First-principles data

We ran r2SCAN on a neutral vacancy on the Al sublattice (V_Al) (site 2 of 4) in TiCoAl₄ [No. 38] (periodic cell with 36 atoms) and found that its mean outward shift of the defect site's first shell of neighbours is -0.027 Å and its largest shift of a host atom is 0.245 Å.
When Pt on the Ni site (Pt_Ni) (next to 8 Ni and 4 Si) in VNi₆Si [No. 123] (16.7% Pt substitution) is calculated with r2SCAN, the lattice constant a is 3.566 Å, the lattice constant c is 7.163 Å, the mean distance from the doped site to its 12 nearest neighbours is 2.571 Å and the change in volume per atom is 7.048 %.
When SnSi3CGe3 [Pmm2] is calculated with r2SCAN, the lattice constant a is 3.760 Å, the lattice constant b is 7.711 Å and the lattice constant c is 5.348 Å.
When the (101) surface of Pd5Ni [P4/mmm] (10.6 Å film) is calculated with HISS, the work function is 4.62 eV.
When In₂BiO₅ [No. 15] is calculated with MACE-MPA-0 (machine-learned potential), the bulk modulus is 121 GPa.
We ran r2SCAN+SOC on Cu on the Zn site (Cu_Zn) in AgZnBi [No. 12] (1 of 8 replaced) and found that its density of states within about 0.4 eV of the Fermi level is 0.269 states/eV per atom.
We ran MACE-MPA-0 (machine-learned potential) on a neutral vacancy on the Cl sublattice (V_Cl) in CuH₃NCl [No. 199] (48-site supercell, all Δμ = 0 relative to the elemental phases) and found that its formation energy is 3.03 eV.
When Cs₂PtH₄(100) surface [No. 136] (6.1 Å thin film) is calculated with PBEsol, the theoretical smallest direct gap is 3.138 eV.
When terbium hexaboride [No. 221] is calculated with r2SCAN (remark: doubtful: the cells may be in different spin or electronic states, so their differences needn't come from the stated change), the density of states within about 0.4 eV of the Fermi level is 0.615 states/eV per atom, the spin polarisation near the Fermi level is -84.71 % and the largest spin moment on one atom is 5.669 μB.
When a neutral H interstitial in Ba2Pd6BAs [C2/m] (30-atom cell, from the pure elements) is calculated with r2SCAN, the formation energy is 0.01 eV.
We ran r2SCAN on LaPd₂Au(001) surface [No. 51] (20.5 Å thin film) and found that its surface energy is 1.04 J/m2.
When a 2D sheet of Nb₂Se₃ [No. 156] (number of layers: 2) is calculated with r2SCAN+D3(BJ), the mean distance to the nearest neighbour is 2.592 Å, the height between the outermost atoms is 16.70 Å and the mean spacing of the layers is 9.879 Å.